First-principles data

r2SCANh run on Ca7CuZn8O16 [Pmn21, orthorhombic] finished: V/N = 11.8 A^3/atom
r2SCAN run on LuScPd [C2/m] finished: V/N = 21.3 A^3/atom
rev-vdW-DF2 run on β-InSe [P63/mmc, hexagonal] finished: V/N = 30.0 A^3/atom
r2SCAN run on Ti11H4 [R-3m, rhombohedral], no spin finished: V/N = 13.3 A^3/atom